{"formula": "YScSi2O7", "sg": "C2", "case": "Sb_Si, substituted fraction x = 1/6", "xc": "PET-OMat-S (machine-learned potential)", "substitution energy [eV]": 6.37}
{"formula": "SnGe2", "sg": "P3m1", "case": "Sb_Sn (site 2 of 2), substituted fraction x = 1/8", "xc": "SevenNet-l3i5 (machine-learned potential)", "substitution energy [eV]": 0.44}
{"formula": "ordered Cd0.5Hg0.5Te", "sg": "R3m", "case": "Au_Hg, substituted fraction x = 1/7", "xc": "DFT-PBE", "substitution energy [eV]": 0.62}
{"formula": "PtPdSi", "sg": "F-43m", "case": "Al_Si, substituted fraction x = 1/8", "xc": "PET-OMat-S (machine-learned potential)", "substitution energy [eV]": -0.47}
{"formula": "GaAl4As3Sb2", "sg": "Cm", "case": "Sn substituting for Sb (site 1 of 2), 1 in 6", "xc": "SCAN", "remark": "doubtful: it includes the strain energy of another functional's geometry", "substitution energy [eV]": 1.23}
{"formula": "ordered Sn0.2Ge0.2Si0.6", "sg": "R3m", "case": "In_Sn (site 2 of 2), substituted fraction x = 1/6", "xc": "r²SCAN+rVV10+SOC", "remark": "doubtful: it includes the strain energy of another functional's geometry", "substitution energy [eV]": 0.40}
{"formula": "GeSb2SeTe3", "case": "I_Se in a sheet, substituted fraction x = 1/4", "xc": "DFT-PBEsol", "substitution energy [eV]": -0.17}
{"formula": "C15 NbCr2", "sg": "Fd-3m", "case": "W_Nb, substituted fraction x = 1/8", "xc": "PET-OMAD-S (machine-learned potential)", "substitution energy [eV]": 0.17}